| crystal | symmetry | functional | bulk modulus [GPa] |
|---|---|---|---|
| Al2GeO5 | Pnma | r2SCAN meta-GGA | 162 |
| Al2As4CdSi | I-4 | r2SCAN+rVV10 | 74 |
| silver molybdenum oxide AgMo3O10 | P2/c | r2SCAN+U | 48 |
| CsLuN6Sc2Zr2 | P-3m1 | DFT (PBEsol) | 161 |
| zirconium nitride Zr8N7 | C2/m | r2SCAN meta-GGA | 237 |
| Sc-Ru compound ScRu2 | Fd-3m | r2SCAN meta-GGA | 201 |
| indium aluminum oxide InAlO3 | P6_3/mmc | r2SCAN meta-GGA | 208 |
| VFeOsAl | F-43m | r2SCAN meta-GGA | 261 |
| CdZn2F6 | Pnma | r2SCAN meta-GGA | 106 |
| cobalt tin telluride Co2Sn3Te3 | P2_1/c | r2SCAN+rVV10 | 83 |
| Cs2SSe2Sn | C2/m | r2SCAN+rVV10 | 15 |
| TlPb2BiTe4 | P4/mmm | r2SCAN+rVV10 | 45 |
| Ir2Si | R-3m | r2SCAN meta-GGA | 235 |
| potassium silver selenide K4Ag2Se | I-42d | r2SCAN+rVV10 | 14 |
| tantalum molybdenum telluride TaMoTe4 | Pmn2_1 | r2SCAN+D4 | 45 |
| lead hafnium oxide Pb2HfO6 | P4_2/mnm | r2SCAN meta-GGA | 171 |